Simulation summary

Task: estimate the GGA-PBEsol result for LiLuNiPb (F-43m) (+1.5% biaxial strain in the (001) plane).
Answer: total energy per atom referenced to zero strain 3.580 meV atom⁻¹ and mean biaxial stress (tension positive) 2.213 GPa

Q: What does SevenNet-0+D3(BJ) (machine-learned potential) give for Na2ScBiSe2S2 (#10) (under biaxial strain of +1.5% in the (001) plane, other dimensions fixed)?
A: The total energy per atom referenced to zero strain is 3.719 meV atom⁻¹ and the mean biaxial stress (tension positive) is 1.675 GPa.

Q: What does ADP (force field) give for Ni (under biaxial strain of +1.5% in the (110) plane, other dimensions fixed)?
A: The total energy per atom referenced to zero strain is 6.380 meV atom⁻¹ and the mean biaxial stress (tension positive) is 6.030 GPa.

Task: estimate the PET-MAD-S 1.6 (machine-learned potential) result for CdSnAs2 (#40) (under biaxial strain of +1.5% in the (001) plane, other dimensions fixed).
Answer: total energy per atom referenced to zero strain 4.521 meV atom⁻¹ and mean biaxial stress (tension positive) 1.644 GPa